Simulation summary

## geikielite (MgTiO3) (space group R-3), Cu substituting for Ti, 25% Cu
PBEsol+SOC results
net spin moment of the cell: 0.999 μB
largest spin moment on one atom: 0.402 μB
largest orbital moment on one atom, in size: 0.028 μB

## rhombohedral Na₂TlSbI₆ (space group R3, no. 146), neutral Na vacancy defect (Vac(Na)) (site 1 of 2), 30-atom cell
HSE06 results
remark: doubtful
net spin moment of the cell: 0.500 μB
largest spin moment on one atom: 0.103 μB

## CNAS (Ca₃Al₃Si₂NbO₁₄), Co-on-Al substitution (Co(Al)), 1 in 6
r²SCAN results
net spin moment of the cell: 4 μB
largest spin moment on one atom: 2.945 μB

## rhombohedral Mn₅Al₈, Na-on-Mn substitution (Na(Mn)) (next to 3 Al and 9 Mn), 1 in 10
HISS results
remark: doubtful
net spin moment of the cell: 34.27 μB